Simulation summary

When the (001) surface of hafnium oxide in Pbca (15.1 Å thick film) is calculated with HSE06@PBE, the electron affinity χ is 3.26 eV. In experiments on HfO2 (phase not stated), the electron affinity is 2.5 eV. When the (100) surface of Si2CGe in Pmn21 (6.5 Å film) is calculated with GGA-PBEsol, the electron affinity χ is 4.48 eV. When a free-standing 2D crystal of Ge4S2SeTe in Pm (1 ML) is calculated with GGA-PBE (remark: doubtful), the electron affinity χ is 3.63 eV. When the (11-20) surface of Cd5S4Se in R3m (4.2 Å thick film) is calculated with HSE06@PBE, the electron affinity χ is 3.69 eV. When a sheet of SiP2 in Pbam (2 layers) is calculated with vdW-DF2, the electron affinity χ is 4.07 eV. We ran HSE on the (100) surface of Sn2SeTe in C2/m (14.2 Å film) (remark: doubtful: the step to a band edge, which was taken from another method's bands, may not hold here) and found that its electron affinity χ is 4.06 eV. We ran GGA-PBE on a slab model of the (001) surface of lithium iodide (around 15 Å in thickness) and found that its electron affinity χ is 1.65 eV. We ran GGA-PBE on the (11-20) surface of Si3Ge2Sn in P3m1 (6.0 Å film, hydrogen-capped) and found that its electron affinity χ is 3.24 eV. When the (010) surface of Ta2O5 in Pmmn (19.7 Å film) is calculated with HSEsol, the electron affinity χ is 4.26 eV. Experiment gives Ta2O5 (phase not stated) an electron affinity of 3.3 eV. We ran r²SCAN+D4 on the (110) surface of cadmium telluride (9.4 Å thick film) and found that its electron affinity χ is 3.67 eV. Experimentally, CdTe (F-43m) has an electron affinity of 4.28 eV (p-type). We ran RPBE on a slab model of the (11-20) surface of ScInN2 (around 7 Å in thickness) and found that its electron affinity χ is 3.10 eV. We ran GGA-PBE on the (11-20) surface of Hg5SSe2Te2 in R3m (9.0 Å thick film) and found that its electron affinity χ is 4.57 eV. We ran HSE06@PBE on the (110) surface of Cs2HfCl6 in Fm-3m (10.9 Å film) and found that its electron affinity χ is 2.45 eV. When the (11-20) surface of Ga2Al3Sb5 in Cm (8.7 Å film) is calculated with r²SCAN, the electron affinity χ is 4.02 eV. We ran PBE0@PBE on a sheet of BiSbSeTe2 in C2/m (2 layers) and found that its electron affinity χ is 4.11 eV. When the (11-20) surface of BaSrZnAs2 in P3m1 (6.6 Å thick film) is calculated with LDA, the electron affinity χ is 2.64 eV.